First-principles data

Formula; Symmetry; Case; Theory; Maximum local magnetic moment (PBEsol+U+V) [Bohr magnetons]
CrInF4; P4/mmm, #123; element: Cr; PBEsol+U+V (U and V by linear response); 2.38